Calculated properties

otherwise bare AlAs(110), reaction C(CH3)3* → H* + CH2C(CH3)2(g) (β-hydride elimination; the group's β H atom goes to the Al atom that bore the alkyl) at two bonded surface atoms (Al-C(CH3)3 and bare As), 1.36 nm² cell by r2SCAN+rVV10 (remark: the saddle covers only part of the step) -> R(H-Al) in the transition-state geometry, new bond 1.64 Å, d(C–H) at the TS (bond cleaved) 2.22 Å, transition-state interatomic distance of the Al–C bond broken in the reaction, smaller of two values 3.62 Å, TS bond length of the longer of the two Al–C bonds that are cleaved 3.91 Å, lower-bound estimate of the transition structure's imaginary frequency 133 cm^-1